Ce4HfO10 in R-3m
functional: r2SCAN shifted to the HSE06 gap
refractive index at long wavelengths: 2.36
electronic permittivity: 5.59
refractive index at 589 nm: 2.49
birefringence at long wavelengths: 0.020
birefringence at 589 nm: 0.031
Abbe number: 14

Ba3AlP3 in P21/c
functional: r2SCAN+rVV10
electron mass (at 2° from [101]): 0.55 m_e
electron mass (along b): 0.76 m_e
electron mass (at 18° from [10−1]): 1.6 m_e

Au7Al in Fm-3m
functional: r2SCAN
field gradient Vzz (Al): 0.00 ×10²¹ V/m²

Y4Rh7As6 in Im-3m
functional: r2SCAN
nearest neighbours (Rh–As): 2.57 Å
nearest neighbours (Y–Rh): 2.96 Å

Rh2IrPt2 in Immm
functional: r2SCAN
electrons per atom (filled shells, Rh 4d): 8.2
band centre from the Fermi level (filled shells, Rh 4d): -3.10 eV
electrons per atom (filled shells, Ir 5d): 7.8
band centre from the Fermi level (filled shells, Ir 5d): -3.71 eV
electrons per atom (filled shells, Pt 5d): 8.9
band centre from the Fermi level (filled shells, Pt 5d): -3.76 eV

ScCoB4 in Pbam
functional: r2SCAN
interband ε2 (3 eV): 14
interband ε2 (5 eV): 9.2

Ra3Fe2AmO9 in P-3m1
functional: r2SCAN+U
computed band gap: 0.4 eV

Hf4In2CN in P-3m1
functional: r2SCAN
reflectance (450 nm): 52 %
reflectance (550 nm): 50 %
reflectance (633 nm): 50 %
reflectance (650 nm): 51 %

Ti3BBi in P63/mmc
functional: r2SCAN
permittivity at 633 nm (ε1): 0.55
permittivity at 633 nm (ε2): 15

KLaSiS4 in P21
functional: r2SCAN+rVV10 shifted to the HSE06 gap
refractive index at long wavelengths: 2.17
electronic permittivity: 4.71
refractive index at 589 nm: 2.25
birefringence at long wavelengths: 0.072
birefringence at 589 nm: 0.087
Abbe number: 19

C26H10N4S4 in P-1
functional: r2SCAN + SOC
valence spin splitting: 0.00 meV
valence spin splitting coefficient α: 0.00 eV Å
conduction spin splitting: 0.00 meV
conduction spin splitting coefficient α: 0.00 eV Å

TlPuCl6 in R-3
functional: r2SCAN+rVV10
magnetisation: 0.14 T